formula; case; theory; remark; energy of the initial state relative to the neutral dangling bond alone, H2 in the gas and a hole at the valence edge of In0.5Ga0.5As [eV]; energy of the transition state relative to the neutral dangling bond alone, H2 in the gas and a hole at the valence edge of In0.5Ga0.5As [eV]; energy of the final state relative to the neutral dangling bond alone, H2 in the gas and a hole at the valence edge of In0.5Ga0.5As [eV]
an As dangling bond (backed by one Al, one Ga and one In) near the interface of Al2O3 on As-terminated In0.5Ga0.5As(001); 1.1 Å into the In0.5Ga0.5As from interface 1, the upper As-terminated (001) face of In0.5Ga0.5As against Al2O3, total charge +1, reaction: As-H + H on an anion → bare As + H2; HSE06; "one path at one site in one model; the bonds that change differ from those named; not checked against measurements"; -0.50; 0.54; -0.24